Crystal  Symmetry  System  Theory  Result
Ga5AlP4Sb2  Cm  -  SOGGA  energy of formation -0.19 eV/atom
tetragonal Se<sub>4</sub>V<sub>5</sub>  I4/m  -  r²SCAN  density of states within about 0.2 eV of the Fermi level 0.702 states/eV per atom
VO2  I4/m  (110) surface, 14.1 Å film  DFT-LDA  net moment 0.33 μB/atom
orthorhombic LiLuRhSb  Imm2  -  GGA-PBEsol  shear modulus (Hill average) 58.48 GPa; Young's modulus (Hill average) 149.6 GPa; Poisson's ratio (Hill average) 0.279; longitudinal speed of sound in a polycrystal 4.386 km/s; transverse speed of sound in a polycrystal 2.429 km/s; elastic Debye temperature 313.1 K